Simulation summary

Ca2MgVO4 [Cmmm, No. 65] / PBEsol+DMFT (remark: not the ground state) / largest lasting magnetic moment of any d shell in the paramagnetic regime 2.944 μB / largest equal-time local magnetic moment of any d shell 3.007 μB
Nb2PtAl3 [Cmmm, No. 65] / PET-OMat-S (machine-learned potential) / Hill shear modulus 66.97 GPa / polycrystalline Young's modulus (Hill) 174.9 GPa / Poisson's ratio (Voigt–Reuss–Hill average) 0.306 / longitudinal wave speed c_L in a polycrystal 5.499 km/s / transverse sound velocity v_t of the polycrystalline aggregate 2.908 km/s / θ_D^el 383.0 K